Simulation summary

CsAs2Se3 (Pnma), substitutional Br on the Se site (Br(Se)), 4c position, (x, y, z) = (0.09, 0.25, 0.59) by r2SCAN+rVV10 with HSE06 band edges => (+/0) thermodynamic transition level above the valence band edge 1.16 eV, (+/0) thermodynamic transition level below the conduction band edge 0.92 eV, (0/−) thermodynamic transition level above the valence band edge 1.31 eV, (0/−) thermodynamic transition level below the conduction band edge 0.77 eV
monoclinic ZnWO4, substitutional Al on the Zn site (Al(Zn)) by r2SCAN with HSE06 band edges (remark: further charges may be stable) => (+/0) thermodynamic transition level above the valence band edge 3.91 eV, (+/0) thermodynamic transition level below the conduction band edge 0.47 eV
ordered Mg0.5Cd0.5Te (Pmn2_1), H interstitial (H(i)) by HSE06 => (+/−) thermodynamic transition level above the valence band edge 1.28 eV, (+/−) thermodynamic transition level below the conduction band edge 1.08 eV
K2AgSb3O9 (Pn-3), K vacancy (V(K)) by r2SCAN with HSE06 band edges (remark: further charges may be stable) => (0/−) thermodynamic transition level above the valence band edge 1.26 eV, (0/−) thermodynamic transition level below the conduction band edge 1.66 eV